Simulation summary

- InGaZnO₄ in a low-density amorphous state at 5.24 g/cm³, In atom (with a share of the trapped electrons; neighbours O at 2.06, 2.14 and 2.17 Å; nearest metal In at 2.84 Å; 1.57 Å from the defect) at an O vacancy holding one H (charge -1; as H on metal; the missing O was bonded to 2 In and 1 Zn; nearest metals In at 1.6 Å, In at 1.8 Å, Zn at 2.2 Å, Zn at 2.6 Å and In at 3.4 Å): r2SCAN ΔSCF (remark: not checked against measurements; a learned potential made the glass; metals trap two of the electrons, and in HSE06 such forms are almost never as stable as charge +1; without the cell's charged background, about 0.2 eV higher per unit of positive charge) In 3d chemical shift in binding energy, referenced to the average of all In sites in the defect-free film -0.46 eV